## trigonal ordered Hf0.8Zr0.2S1.8Te0.2 (P3m1, No. 156), neutral sulfur monovacancy (site 8 of 9), 45-atom simulation cell
rVV10 results
density of states within about 0.4 eV of the Fermi level: 0.322 states/eV per atom

## tetragonal YPt5As (P4/mmm, No. 123)
AM05 results
density of states within about 0.4 eV of the Fermi level: 0.266 states/eV per atom

## tetragonal Ca2Ni4ZnP3 (P-4m2, No. 115), neutral calcium monovacancy, 30-atom simulation cell
HSE results
density of states within about 0.4 eV of the Fermi level: 0.356 states/eV per atom

## Ta5Mo4Fe (P4/mmm)
SOGGA results
density of states within about 0.4 eV of the Fermi level: 0.696 states/eV per atom
spin polarisation near the Fermi level: 6.39 %
largest spin moment on one atom: 1.028 μB

## hexagonal HfW2 (P63/mmc, No. 194), rhenium atom occupying a tungsten lattice site (6-fold site), 1/24 substitution
r²SCAN results
density of states within about 0.4 eV of the Fermi level: 0.461 states/eV per atom

## trigonal Sn2AsTe (P-3m1, No. 164), phosphorus atom occupying a tellurium lattice site (site 2 of 2), 1/9 substitution
N12 results
density of states within about 0.4 eV of the Fermi level: 0.480 states/eV per atom

## orthorhombic NbMoPt2Al4 (Pmm2, No. 25), neutral platinum monovacancy (next to 6 Al, 2 Mo, 2 Nb and 2 Pt), 32-atom simulation cell
HSE results
density of states within about 0.4 eV of the Fermi level: 0.377 states/eV per atom

## NbAu2 (I4/mmm), Hf substituting for Nb, 1 in 9
vdW-DF2 results
density of states within about 0.4 eV of the Fermi level: 0.675 states/eV per atom

## orthorhombic TiRuGe (Pnma, No. 62), neutral ruthenium antisite on the titanium site, 24-atom simulation cell
HSE results
density of states within about 0.4 eV of the Fermi level: 0.347 states/eV per atom

## monoclinic Ta2W3S5Se5 (Cm, No. 8), neutral tungsten self-interstitial, 30-atom simulation cell
HLE17 results
density of states within about 0.4 eV of the Fermi level: 0.289 states/eV per atom

## Hf4SeS (P-6m2), Ti substituting for Hf (3-fold site), 1 in 16
DFT-LDA results
density of states within about 0.4 eV of the Fermi level: 0.512 states/eV per atom

## ZrTiTe4 (P2/m), Co substituting for Ti, 1 in 4
v2-sregTM results
density of states within about 0.4 eV of the Fermi level: 0.390 states/eV per atom

## rhombohedral Cu3Al4 (R-3m, No. 166), tin atom occupying an aluminum lattice site (next to 6 Al and 6 Cu), 6.25% Sn doping
r²SCAN results
density of states within about 0.4 eV of the Fermi level: 0.295 states/eV per atom

## trigonal WMo2SnS8 (P3m1, No. 156), neutral interstitial oxygen atom, 36-atom simulation cell
rVV10 results
density of states within about 0.4 eV of the Fermi level: 0.118 states/eV per atom

## tetragonal Sc2TiNi9 (P4/mmm, No. 123), neutral nickel antisite on the titanium site, 48-atom simulation cell
r2SCAN+rVV10 results
density of states within about 0.4 eV of the Fermi level: 0.668 states/eV per atom
spin polarisation near the Fermi level: -53.79 %
net spin moment of the cell: 7.456 μB
largest spin moment on one atom: 0.983 μB

## monoclinic CaAu6Zn6 (C2/m, No. 12)
r²SCAN results
density of states within about 0.4 eV of the Fermi level: 0.276 states/eV per atom

## monoclinic InRhCu10 (Cm, No. 8)
r²SCAN results
density of states within about 0.4 eV of the Fermi level: 0.340 states/eV per atom
energy of mixing from RhCu5 and InCu5 in the Amm2 structure: -48.98 meV/atom

## trigonal TiTa3V8 (P3m1, No. 156)
HSE results
density of states within about 0.4 eV of the Fermi level: 0.988 states/eV per atom

## hexagonal La2Rh3Ge (P63/mmc, No. 194), antimony atom occupying a germanium lattice site, 1/6 substitution
HSE results
density of states within about 0.4 eV of the Fermi level: 0.519 states/eV per atom

## tetragonal ZrFe4Si2 (P42/mnm, No. 136)
MS-PBEl results
density of states within about 0.4 eV of the Fermi level: 0.764 states/eV per atom
spin polarisation near the Fermi level: -14.71 %
largest spin moment on one atom: 2.125 μB

## Ba3In3Ga2 (P63/mmc), neutral Ba vacancy (14-fold site), 32-atom cell
GGA-PBEsol results
density of states within about 0.4 eV of the Fermi level: 0.556 states/eV per atom

## Ca3Ga5 (P21/m), Si substituting for Ga (site 1 of 3), 1 in 20
r²SCAN results
density of states within about 0.4 eV of the Fermi level: 0.265 states/eV per atom

## tetragonal Nb4GaGe (P4/mcc, No. 124)
HSE results
density of states within about 0.4 eV of the Fermi level: 0.541 states/eV per atom

## monoclinic Zr8N7 (C2/m, No. 12), phosphorus atom occupying a nitrogen lattice site (site 4 of 4), 1/14 substitution
DFT-LDA results
density of states within about 0.4 eV of the Fermi level: 0.347 states/eV per atom